First-principles data

[N12] InTe (space group Fm-3m), -1% uniaxial strain along [111] (remark: without LO-TO splitting): top optical phonon = 74 cm⁻¹